{"formula": "Cs2NaEuBr6", "sg": "Fm-3m", "xc": "PBE", "density [g/cm³]": 3.91, "energy above competing phases [meV/atom]": -1, "cohesive energy [eV/atom]": 3.00, "states at Fermi level [per eV per atom]": 1.08}
{"formula": "hexagonal Ta2GeN", "sg": "P63/mmc, #194", "xc": "r2SCAN", "density [g/cm³]": 13.37, "energy above competing phases [meV/atom]": 269, "cohesive energy [eV/atom]": 6.72, "states at Fermi level [per eV per atom]": 0.45}
{"formula": "TlLuO2", "sg": "P63/mmc", "xc": "PBE", "density [g/cm³]": 10.30, "energy above competing phases [meV/atom]": 95, "cohesive energy [eV/atom]": 5.42}
{"formula": "Co3BO6", "sg": "P21", "xc": "r2SCAN+U", "density [g/cm³]": 5.46, "energy above competing phases [meV/atom]": 42}
{"formula": "tetragonal LuBN2", "sg": "I-42d, #122", "xc": "r2SCAN+rVV10", "density [g/cm³]": 9.63, "energy above competing phases [meV/atom]": 514, "cohesive energy [eV/atom]": 6.39}
{"formula": "tetragonal Rb3NpO5 (rubidium neptunium oxide)", "sg": "P4/mmm, #123", "xc": "r2SCAN", "density [g/cm³]": 5.23, "cohesive energy [eV/atom]": 4.65}
{"formula": "rhombohedral ZnAl4TcS8 (zinc aluminum technetium sulfide)", "sg": "R-3m, #166", "xc": "r2SCAN+rVV10", "density [g/cm³]": 3.52, "energy above competing phases [meV/atom]": 59, "cohesive energy [eV/atom]": 4.50, "states at Fermi level [per eV per atom]": 0.20}
{"formula": "monoclinic Cs2HfS3 (cesium hafnium sulfide)", "sg": "C2/m, #12", "xc": "r2SCAN", "density [g/cm³]": 3.94, "cohesive energy [eV/atom]": 4.45}
{"formula": "monoclinic gallium trichloride", "sg": "C2/m, #12", "xc": "rev-vdW-DF2", "density [g/cm³]": 2.51, "observed": "GaCl3 (phase not stated): density 2.47 g/cm³ (298 K)"}
{"formula": "orthorhombic CsNa2Sb (cesium sodium antimonide)", "sg": "Pmmn, #59", "xc": "r2SCAN", "density [g/cm³]": 3.18, "energy above competing phases [meV/atom]": -9, "cohesive energy [eV/atom]": 1.91}
{"formula": "rhombohedral Ni3GeBiS2", "sg": "R-3m, #166", "xc": "r2SCAN", "density [g/cm³]": 7.51, "energy above competing phases [meV/atom]": 89, "cohesive energy [eV/atom]": 3.98, "states at Fermi level [per eV per atom]": 0.28}
{"formula": "orthorhombic Ba2LaInSe5 (barium lanthanum indium selenide)", "sg": "Cmc21, #36", "xc": "r2SCAN+rVV10", "density [g/cm³]": 5.52, "energy above competing phases [meV/atom]": 3, "cohesive energy [eV/atom]": 4.71}
{"formula": "hexagonal Y2NiSi3 (yttrium nickel silicide)", "sg": "P6/mmm, #191", "xc": "r2SCAN", "density [g/cm³]": 4.81, "energy above competing phases [meV/atom]": -20, "cohesive energy [eV/atom]": 5.38, "states at Fermi level [per eV per atom]": 0.37}
{"formula": "monoclinic TlMnF4 (thallium manganese fluoride)", "sg": "C2/c, #15", "xc": "r2SCAN+U", "density [g/cm³]": 6.14, "energy above competing phases [meV/atom]": -31}
{"formula": "tetragonal Pd2AgCd3 intermetallic", "sg": "P4/mmm, #123", "xc": "r2SCAN", "density [g/cm³]": 10.37, "energy above competing phases [meV/atom]": 3, "cohesive energy [eV/atom]": 2.70, "states at Fermi level [per eV per atom]": 0.33}
{"formula": "orthorhombic CeTh3O8 (cerium thorium oxide)", "sg": "Cmmm, #65", "xc": "r2SCAN", "density [g/cm³]": 9.30, "energy above competing phases [meV/atom]": 6, "cohesive energy [eV/atom]": 7.78}